DFT results

We ran LDA on lanthanum- and silicon-doped Pca2_1 Hf0.5Zr0.5O2 with the two dopants on 6.25% and 3.12% of the cation sites respectively and 1.56% of the O sites vacant for charge compensation (stress-free, one quasi-random Zr15Hf14La2SiO63 cell, single domain, axis 1 the long one and 3 along the polarization as counted from fluorite) (remark: not checked against measurements) and found that its piezoelectric coefficient d33 is -3.0 pm/V, its piezoelectric coefficient d31 is 1.4 pm/V, its piezoelectric coefficient d32 is -3.2 pm/V, its piezoelectric coefficient d15 is 2.2 pm/V, its piezoelectric coefficient d24 is 10.7 pm/V and its d33,f with in-plane substrate clamping, along c is -3.71 pm/V.